Simulation summary

r2SCAN+rVV10 predicts that Ag2HgGeTe4 (space group I-4) has a shear modulus of 14 GPa and a Young's modulus of 37 GPa. r2SCAN predicts that sodium iron nitride (Na2FeN2) (space group Ibam) has a shear modulus of 25 GPa and a Young's modulus of 66 GPa. r2SCAN predicts that WRh6Pt2Zn intermetallic (space group P4/mmm) has a shear modulus of 119 GPa and a Young's modulus of 310 GPa. r2SCAN+rVV10 gives K4NiPdC4 (space group P-3m1) a shear modulus of 17 GPa and a Young's modulus of 45 GPa. r2SCAN predicts that marcasite-type ruthenium diphosphide has a shear modulus of 153 GPa and a Young's modulus of 365 GPa. r2SCAN gives NiIn3 intermetallic (space group P4/nmm) (NM calculation) a shear modulus of 20 GPa and a Young's modulus of 55 GPa. r2SCAN gives CaPt2Cd intermetallic (space group I4/mmm) a shear modulus of 45 GPa and a Young's modulus of 118 GPa. r2SCAN gives CsReF5 (space group C2/m) a shear modulus of 16 GPa and a Young's modulus of 40 GPa.